Computed values

(112)-oriented NiZn<sub>3</sub> surface in I4/mmm / r²SCAN / H<sub>2</sub>O adsorption energy ΔE<sub>ads</sub> in the molecular state from r2SCAN -0.25 eV
AcAu3Ge in I4mm, (112) surface / r²SCAN / H<sub>2</sub>O adsorption energy ΔE<sub>ads</sub> in the molecular state from r2SCAN -0.96 eV